First-principles data

HfAu (space group No. 221) by GGA-PBEsol (remark: doubtful) → DOS near E<sub>F</sub> (about ±0.2 eV) 1.261 states/eV per atom
AlCo (space group No. 221), at the lattice parameters of TiCo by GGA-PBEsol → DOS near E<sub>F</sub> (about ±0.2 eV) 0.521 states/eV per atom, average v<sub>F</sub> 2.585 10⁵ m/s, elastic stiffness constant C<sub>12</sub> 72.77 GPa, elastic stiffness constant C<sub>44</sub> 102.7 GPa, maximum site-projected spin moment 0.000 Bohr magnetons
Ru<sub>3</sub>CoNi<sub>4</sub> (space group No. 10), [001], [010] shear strain component = +3.38% by GGA-PBEsol → DOS near E<sub>F</sub> (about ±0.2 eV) 1.463 states/eV per atom, spin polarisation near the Fermi level -22.84 %, maximum site-projected spin moment 1.699 Bohr magnetons, strain energy 4.549 meV/atom, tangential stress 3.691 GPa
KLaCr<sub>2</sub>O<sub>6</sub> (space group No. 123) by WC → DOS near E<sub>F</sub> (about ±0.2 eV) 0.478 states/eV per atom, maximum site-projected spin moment 1.901 Bohr magnetons
ZrNb<sub>3</sub>C<sub>2</sub>N<sub>2</sub> (space group No. 6), at the lattice parameters of TaNb<sub>3</sub>C<sub>2</sub>N<sub>2</sub> by GGA-PBEsol → DOS near E<sub>F</sub> (about ±0.2 eV) 0.516 states/eV per atom
BaSc<sub>2</sub>NbO<sub>6</sub> (space group No. 155) by GGA-PBE → DOS near E<sub>F</sub> (about ±0.2 eV) 0.499 states/eV per atom
ordered NiGe<sub>0.5</sub>Si<sub>0.5</sub> (space group No. 11) by PW91 → DOS near E<sub>F</sub> (about ±0.2 eV) 0.325 states/eV per atom
InVCSn (space group No. 156), 0.5 GPa by LDA → DOS near E<sub>F</sub> (about ±0.2 eV) 0.717 states/eV per atom, average v<sub>F</sub> 2.465 10⁵ m/s, spin polarisation near the Fermi level 24.77 %, maximum site-projected spin moment 0.363 Bohr magnetons
Ag<sub>2</sub>CoSn (space group No. 216) by optB88-vdW → DOS near E<sub>F</sub> (about ±0.2 eV) 0.734 states/eV per atom, average v<sub>F</sub> 4.253 10⁵ m/s, spin polarisation near the Fermi level -38.83 %, maximum site-projected spin moment 0.817 Bohr magnetons
NbTi<sub>3</sub>C<sub>4</sub> (space group No. 47) by GGA-PBEsol (remark: doubtful: the k-mesh, or the interpolation on it, may be too coarse) → DOS near E<sub>F</sub> (about ±0.2 eV) 0.244 states/eV per atom
ordered Sn<sub>0.25</sub>Ge<sub>0.75</sub> (space group No. 160) by LDA → DOS near E<sub>F</sub> (about ±0.2 eV) 0.042 states/eV per atom
cubic Laves phase ScIr<sub>2</sub> by r²SCAN → DOS near E<sub>F</sub> (about ±0.2 eV) 0.601 states/eV per atom, Voigt–Reuss–Hill shear modulus 107.3 GPa, Young's modulus (Voigt–Reuss–Hill average) 279.6 GPa, elastic stiffness constant C<sub>11</sub> 340.7 GPa, elastic stiffness constant C<sub>12</sub> 183.5 GPa, elastic stiffness constant C<sub>44</sub> 132.2 GPa
Ta<sub>2</sub>VN<sub>3</sub> (space group No. 174) by SCAN (remark: doubtful) → DOS near E<sub>F</sub> (about ±0.2 eV) 0.159 states/eV per atom
TaIrCoAl (space group No. 99) by r²SCAN → DOS near E<sub>F</sub> (about ±0.2 eV) 0.573 states/eV per atom, average v<sub>F</sub> 4.722 10⁵ m/s
hcp palladium by GGA-PBEsol → DOS near E<sub>F</sub> (about ±0.2 eV) 2.358 states/eV per atom
TiTaC2 (space group C2/m) by TPSS → DOS near E<sub>F</sub> (about ±0.2 eV) 0.290 states/eV per atom